Computed values

DFT-PBEsol run on Au3Pd3Mn2 (Pmmm, orthorhombic) finished: calculated E_g = 0.00 eV
PET-OMAD-S (machine-learned potential) run on CaB2Se4 (I4/m, tetragonal) finished: frequency of the lowest Γ-point optical mode (negative values denote imaginary frequencies) = -100.7 cm^-1